DFT results

Crystal  Space group  System  Theory  Remark  Result
Ni4Cu3Al  I4/mmm  -  SevenNet-0 (machine-learned potential)  -  average volume per atom 11 Å^3/atom
Fe₄RuSi₇  #139  middle dopant–dopant configuration  HLE17  -  density of states within about 0.4 eV of the Fermi energy 0.511 states/eV per atom; spin polarisation of the electronic states near the Fermi level -22.24 %; net spin magnetization integrated over the cell 7.14 μ_B; largest local magnetic moment (spin contribution) 1.804 μ_B
ZrSi2O6  C2/c  (001) surface, 7.6 Å film  HSE06 hybrid DFT  -  calculated bandgap 5.3 eV
V2ZnN  R-3m  (11-20) surface, 4.3 Å film  optB88-vdW  -  workfunction 3.7 eV
Ag₂InLa₅  #140  neutral indium vacancy defect (Vac_In), supercell size: 32 atoms, reference: pure elements  r2SCAN+SOC  doubtful: it includes the strain energy of another functional's geometry  formation energy E_f 2.4 eV
BeGeN₂  -  slab model of the (110) surface, thickness: approx. 7 Å, indexing: ordered cell, substitution: Cd for outermost Be  r2SCAN meta-GGA  -  VBM depth below vacuum 4.2 eV
Co₃Fe₃NiPt  #12  -  HSE06 hybrid DFT  doubtful: it relaxed to a cell whose proportions differ from the given one's by over 8%  calculated bandgap 0.0 eV
As₃BGa₄Sb₂ (112̄0) surface  #160  slab thickness = 8.0 Å  HISS  -  calculated minimum vertical band gap 1.572 eV